First-principles data

| Crystal | Symmetry | System | Functional | Remark | Result |
|---|---|---|---|---|---|
| ordered Cd0.2Hg0.4Zn0.4Se | Imm2, no. 44 | - | PBEsol | - | bulk elastic modulus 56 GPa |
| ZnRuNi5Hf | Amm2, no. 38 | - | MACE-MPA-0 (machine-learned potential) | - | shear modulus (VRH average) 56.06 GPa; VRH Young's modulus 151.3 GPa; frequency of the highest optical mode at Γ in the computed cell 226.7 cm^-1; ΔE_mix vs. P-6m2 HfNi6Zn and P-6m2 HfRu6Zn 28.68 meV atom⁻¹; ν_VRH 0.349; longitudinal sound velocity vl (polycrystalline) 4.830 km/s |
| (100)-oriented W2B3 surface | Imm2, no. 44 | 7.6-Å-thick slab | PBEsol | - | surface energy per unit area 3.8 J m⁻² |
| CdSe | P42/mnm | (001) surface, 6.5 Å film | N12 | doubtful: it includes the strain energy of another functional's geometry | surface energy per unit area 0.3 J m⁻² |